DFT results

Q: What does PBEsol give for BeZn4S5 in I-4m2?
A: The static ε<sub>r</sub> is 8.8.